Simulation summary

AgCr2O8Y in I-4m2, No. 119, temperature: 300; r2SCAN+U; phonon thermal conductivity in the c direction at room temperature from the BTE with r2SCAN+U force constants: 2.27 W/(m·K)
MoO6Sc2 in P321, No. 150, temperature: 300; r2SCAN+U; phonon thermal conductivity in the c direction at room temperature from the BTE with r2SCAN+U force constants: 3.07 W/(m·K)
pseudobrookite-type O5Sc2Ti, temperature: 300; r2SCAN+U; phonon thermal conductivity in the c direction at room temperature from the BTE with r2SCAN+U force constants: 11.02 W/(m·K)
GeO6Ti2 in P42/mnm, No. 136, temperature: 300; r2SCAN+U+rVV10; phonon thermal conductivity in the c direction at room temperature from the BTE with r2SCAN+U force constants: 11.03 W/(m·K); vdW-corrected r²SCAN+U gain in phonon thermal conductivity at room temperature with all elements monoisotopic: 1.48 %
BaNiO3 in P63cm, temperature: 300; r2SCAN+U; phonon thermal conductivity in the c direction at room temperature from the BTE with r2SCAN+U force constants: 38.22 W/(m·K)
tetragonal SrTiO3 in I4/mcm, temperature: 300; r2SCAN+U; phonon thermal conductivity in the c direction at room temperature from the BTE with r2SCAN+U force constants: 6.11 W/(m·K) [experiment: SrTiO3 (cubic, Pm-3m): thermal conductivity 11.2 W/(m K) (single crystal, 300 K)]
scheelite-type SrMoO4 in I41/a, temperature: 300; r2SCAN+U; phonon thermal conductivity in the c direction at room temperature from the BTE with r2SCAN+U force constants: 3.33 W/(m·K) [experiment: thermal conductivity 4.2 W/(m K) (tetragonal, single crystal, along c, 300 K)]
Zn3In2Te6 in C2, temperature: 300; r2SCAN+U; phonon thermal conductivity in the c direction at room temperature from the BTE with r2SCAN+U force constants: 3.90 W/(m·K); enhancement of lattice thermal conductivity by isotopic purification at room temperature (r2SCAN+U): 1.4 %
sodium cuprate(III) (NaCuO2) in C2/m, No. 12, temperature: 300; r2SCAN+U; phonon thermal conductivity in the c direction at room temperature from the BTE with r2SCAN+U force constants: 7.47 W/(m·K)
gallium vanadate (GaVO4) in Cmcm, No. 63, temperature: 300; r2SCAN+U; phonon thermal conductivity in the c direction at room temperature from the BTE with r2SCAN+U force constants: 11.05 W/(m·K)
normal spinel magnesium orthotitanate, temperature: 300; r2SCAN+U; phonon thermal conductivity in the c direction at room temperature from the BTE with r2SCAN+U force constants: 28.48 W/(m·K)
Mg3O6W in R-3, No. 148, temperature: 300; r2SCAN+U; phonon thermal conductivity in the c direction at room temperature from the BTE with r2SCAN+U force constants: 3.43 W/(m·K)
LuO4W in P-1, No. 2, temperature: 300; r2SCAN+U; phonon thermal conductivity in the c direction at room temperature from the BTE with r2SCAN+U force constants: 4.96 W/(m·K)
Mg2Ni3O8 in R-3m, No. 166, temperature: 300; r2SCAN+U; phonon thermal conductivity in the c direction at room temperature from the BTE with r2SCAN+U force constants: 12.21 W/(m·K)